Simulation summary

Compound	System	Theory	Remark	ΔE_onset (O K-edge XAS, relative to the same atom without the defect) [eV]	Shift in the center of gravity of the O K-edge absorption relative to the same atom without the defect [eV]
amorphous Ga₂O₃ (a-Ga₂O₃)	O atom (neighbours Ga at 1.83 Å (which has 4 O), Ga at 1.87 Å (4 O), Ga at 1.91 Å (5 O); 3.2 Å from the defect) at an O vacancy (charge +2; the missing O was bonded to 3 Ga; nearest metals Ga at 1.8 Å, Ga at 2.1 Å, Ga at 2.4 Å, Ga at 2.8 Å and Ga at 3.3 Å)	r2SCAN with half a core hole	such values missed their lab check; a learned potential made the glass; the structure isn't a minimum in HSE06; includes a lasting rearrangement of the glass	0.92	0.66